| formula | theory | result |
|---|---|---|
| Ru (10-13) GB with O at both interstitial site 1 and the small-volume substitutional site | PET-MAD (a learned potential) | GB segregation energy E_seg per defect -1.19 eV; EGB -1.09 J/m^2; GB excess volume 0.977 Å |
| a (10-13) grain boundary in Ru, second form, with B in hole 1 and B in hole 2 and B in hole 3 | LDA (Quantum ESPRESSO, on a learned potential's structure) | GB segregation energy E_seg per defect -1.25 eV |
| Rh Σ5(210) grain boundary with C at interstitial site 1 | PET-MAD (a learned potential) | GB segregation energy E_seg per defect -0.319 eV; EGB 1.05 J/m^2; GB excess volume 0.542 Å |
| (10-14) grain boundary in ruthenium with sulfur occupying interstitial position 1 | PET-MAD (a learned potential, grain ang: 18, relaxed ang: 13) | GB segregation energy E_seg per defect -1.70 eV; GB excess volume 0.552 Å |